DFT results

* NbTe2–Si(110) interface: r²SCAN with HSE06 band edges (remark: this method failed its lab check) ΦBn 0.59 eV, ΦBp 0.53 eV
* cubic TiCoSb(110)/cubic BAs(110): r²SCAN+rVV10 with HSE06 band edges ΔEv (TiCoSb relative to BAs) -0.48 eV, ΔEc (TiCoSb relative to BAs) -0.83 eV
* NiAl(110) bonded to ZnO(11−20) (wurtzite structure): r²SCAN+rVV10 with HSE06 band edges ΦBn -0.08 eV
* amorphous Sc2Ti2O7/4H-SiC: r²SCAN (remark: a learned potential made the glass) gate insulator density ρ_ins 3.441 g/cm^3, ion-clamped dielectric constant of the insulator 4.305
* fcc Pd(100)/orthorhombic RbO(011) interface: r²SCAN+rVV10 (remark: this method failed a lab check: work of separation) work of separation W_sep 0.65 J/m2
* Nb3Mo/amorphous HfO2 interface: r²SCAN with HSE06 band edges (remark: a learned potential made the glass; doubtful) ΦBp 4.116 eV
* crystalline Nb3AlN4/amorphous HfO2 interface, with 4.5 interfacial O atoms per nm²: r²SCAN (remark: a learned potential made the glass; this method failed its lab check) effective work function (EWF) 4.778 eV
* CuZn(110) bonded to NiGe(111) (MnP structure): r²SCAN+rVV10 work of separation W_sep 2.30 J/m2, metal–substrate work of adhesion Wa (not exceeding 2σ_metal) 2.30 J/m2, contact angle θ 65 °, interfacial distance 1.95 angstrom
* cubic CdSe(110)/B1 NaI(100): r²SCAN+rVV10 with HSE06 band edges ΔEv (CdSe relative to NaI) 0.53 eV, ΔEc (CdSe relative to NaI) -2.55 eV
* crystalline NbZrN2/amorphous HfSiO4 interface, with 2 interfacial O atoms per nm²: r²SCAN (remark: a learned potential made the glass; this method failed its lab check) effective work function (EWF) 4.455 eV
* crystalline VWN2/amorphous Al2O3 interface: r²SCAN (remark: a learned potential made the glass; this method failed its lab check) effective work function (EWF) 3.748 eV
* PdSn on InP(001): r²SCAN with HSE06 band edges (remark: this method failed its lab check) ΦBn 0.50 eV, ΦBp 0.83 eV